First-principles data

crystal; space group; case; functional; result
Ni₂CoRuSi₈; #10; -4.5% biaxial strain in the (001) plane, other dimensions held; DFT-PBE; "DOS within ~0.4 eV of EF 0.237 states/eV per atom; elastic strain energy 69.06 meV per atom; mean in-plane stress (negative in compression) -20.34 GPa"
Al₅Ni₂; #139; -; DFT (LDA); DOS within ~0.2 eV of EF 0.319 states/eV per atom
TiSiO₄; #216; -; DFT-PBE; ΔHf -2.84 eV per atom
TaSiC₂; #156; P3m1 order with 25% unlike pairs; SevenNet-0 (machine-learned potential); V/N 12.3 Å³ per atom